DFT results

Within r²SCAN+rVV10, ScLiTeSe (P3m1, trigonal) is found to have a VB1–VB2 splitting of 0.00 eV.
Ga$_{2}$Cu$_{2}$TeS$_{3}$ (C2, monoclinic) was studied in r2SCAN meta-GGA, where its VB1–VB2 splitting equals 0.04 eV.
Within r2SCAN meta-GGA, CoLaN$_{3}$ (C2/m, monoclinic) is found to have a VB1–VB2 splitting of 0.45 eV.
Within r²SCAN+rVV10, MoW$_{2}$Te$_{4}$Se$_{2}$ (P3m1, trigonal) is found to have a VB1–VB2 splitting of 0.15 eV.
KCs$_{3}$H$_{4}$ (Cmmm, orthorhombic) was studied in r²SCAN+rVV10, where its VB1–VB2 splitting equals 0.16 eV.
Within r²SCAN+rVV10, C$_{6}$H$_{6}$ClN (chloroaniline) (P2$_{1}$/c, monoclinic) is found to have a VB1–VB2 splitting of 0.00 eV.
C$_{12}$H$_{13}$BrO$_{3}$ (P2$_{1}$, monoclinic) was studied in r²SCAN+rVV10, where its VB1–VB2 splitting equals 0.00 eV.
AlIn$_{3}$P$_{4}$ (P$\bar{4}$3m, cubic) was studied in r2SCAN meta-GGA, where its VB1–VB2 splitting equals 0.00 eV.
HgLaO$_{2}$Cl (P2$_{1}$/m, monoclinic) was studied in r2SCAN meta-GGA, where its VB1–VB2 splitting equals 0.06 eV.
Within r2SCAN meta-GGA, IrAsS (Pmn2$_{1}$, orthorhombic) is found to have a VB1–VB2 splitting of 0.32 eV.
PbCH$_{5}$SBr$_{3}$ (Pm, monoclinic) was studied in r2SCAN meta-GGA, where its VB1–VB2 splitting equals 1.07 eV.
Cs5NaBr6 (C2/m) was studied in r²SCAN+rVV10, where its VB1–VB2 splitting equals 0.00 eV.
Within r2SCAN meta-GGA, Be$_{2}$K$_{2}$Si$_{3}$O$_{9}$ (P2$_{1}$/c, monoclinic) is found to have a VB1–VB2 splitting of 0.00 eV.
Within r2SCAN meta-GGA, PtNa$_{2}$Cl$_{2}$F$_{4}$ (C2/m, monoclinic) is found to have a VB1–VB2 splitting of 0.23 eV.
C$_{8}$H$_{3}$ClO$_{3}$ (P$\bar{1}$, triclinic) was studied in r²SCAN+rVV10, where its VB1–VB2 splitting equals 0.08 eV.
CsBiSnI6 (P312) was studied in r²SCAN+rVV10, where its VB1–VB2 splitting equals 0.69 eV.